| formula | space group | system | method | frontier d-band width [eV] | largest hopping integral in the frontier d bands [eV] | dimension of the network formed by the dominant hoppings tij | spread of the on-site energies of the frontier d orbitals [eV] |
|---|---|---|---|---|---|---|---|
| ThVO4 | P4/nmm | bands: r2scan | r2SCAN | 1.09 | 0.127 | 2 | 0.00 |
| Ag1 Cs2 Cu1 F5 | I4mm | bands: r2scan | r2SCAN | 0.67 | 0.088 | 2 | 0.00 |
| KMo2N2F5 | I4/mmm | - | PBEsol | 1.62 | 0.189 | 2 | 0.00 |
| Cu(OH)F | P21 | - | PBEsol | 2.15 | 0.243 | 3 | 0.60 |
| Cu1 F6 Pb1 | P1̄ | - | PBEsol | 0.68 | 0.067 | 3 | 0.23 |
| Ag1 Cs2 F4 | Cmce | bands: r2scan | r2SCAN | 0.43 | 0.066 | 1 | 0.00 |
| Br1 Cl1 Cu1 | Cm | - | PBEsol | 0.95 | 0.129 | 2 | 0.00 |
| K2V4O9 | I-4 | bands: r2scan | r2SCAN | 0.75 | 0.185 | 0.00 | 0.00 |
| Al1 Cu1 F6 K1 | P4mm | - | PBEsol | 2.96 | 0.390 | 2 | 1.04 |
| K2CuF4 | Cmce | bands: r2scan | r2SCAN | 0.50 | 0.071 | 1 | 0.00 |
| triclinic copper tungstate | - | - | PBEsol | 1.50 | 0.161 | 2 | 0.63 |
| copper diselenite (CuSe₂O₅) | C2/c | - | PBEsol | 1.31 | 0.163 | 2 | 0.00 |